When tetragonal B39GeP40 in P-4 is calculated with r²SCAN+rVV10, the magnetic moment is 0.00 μB/atom.
When orthorhombic CaTh2Sb3 (calcium thorium antimonide) in Immm is calculated with r2SCAN meta-GGA, the magnetic moment is 0.00 μB/atom.
We ran r²SCAN+U on MoO3 in I23 and found that its magnetic moment is 0.00 μB/atom.
When triclinic BiK8O32Sr8V7 in P1 is calculated with r2SCAN meta-GGA, the magnetic moment is 0.00 μB/atom.
We ran r2SCAN meta-GGA on beta-O2Te and found that its magnetic moment is 0.00 μB/atom.
We ran r²SCAN+rVV10 on rhombohedral Bi2Te3 and found that its magnetic moment is 0.00 μB/atom.
We ran r2SCAN meta-GGA on trigonal B7Bi2N7Zn3 in P3 and found that its magnetic moment is 0.00 μB/atom.
When Rb2CdZnH2Te2 in Pna21 is calculated with r²SCAN+rVV10, the magnetic moment is 0.00 μB/atom.
When Mg6Cd6Sn12BiP23 in P1 is calculated with HSEsol, the magnetic moment is 0.00 μB/atom.
When Li10Ca2Te3Se4 in P-3m1 is calculated with r²SCAN+rVV10, the magnetic moment is 0.00 μB/atom.
When trigonal In2GaAs3 (indium gallium arsenide) in P3m1 is calculated with r²SCAN+rVV10, the magnetic moment is 0.00 μB/atom.
When tetragonal Nb5Pd5Te2 (niobium palladium telluride) in P-4m2 is calculated with r2SCAN meta-GGA, the magnetic moment is 0.00 μB/atom.
We ran r2SCAN meta-GGA on monoclinic GaGe3LiP4 in P2_1/m and found that its magnetic moment is 0.00 μB/atom.
We ran r²SCAN+rVV10 on rhombohedral Al2O3 (aluminum oxide) in R-3m and found that its magnetic moment is 0.00 μB/atom.
When cubic BiRh4Sc3Te3Ti in P-43m is calculated with r²SCAN+rVV10, the magnetic moment is 0.00 μB/atom.
When hexagonal B48Li9Na2Ti19W in P6/mmm is calculated with r2SCAN meta-GGA, the magnetic moment is 0.00 μB/atom.
We ran r2SCAN meta-GGA on Ti2W3N6 in P63/mcm and found that its magnetic moment is 0.00 μB/atom.
We ran r2SCAN meta-GGA on triclinic GaNa3O4 in P-1 and found that its magnetic moment is 0.00 μB/atom.
We ran HSE06 hybrid DFT on tetragonal CuIMn14S14 in I-4 and found that its magnetic moment is 0.00 μB/atom.
We ran r2SCAN meta-GGA on tetragonal As2AuIn3Te2 in P-4m2 and found that its magnetic moment is 0.00 μB/atom.
We ran HSEsol on triclinic Lu15O48PbTcW7 in P1 and found that its magnetic moment is 0.00 μB/atom.
We ran r2SCAN meta-GGA on TaNi6Te2 in I4mm and found that its magnetic moment is 0.00 μB/atom.
We ran r2SCAN meta-GGA on rhombohedral VMoReN3 (vanadium molybdenum rhenium nitride) in R-3m and found that its magnetic moment is 0.00 μB/atom.
We ran HSE06 hybrid DFT on orthorhombic ordered Mg0.75Zn0.25O in Cmmm and found that its magnetic moment is 0.00 μB/atom.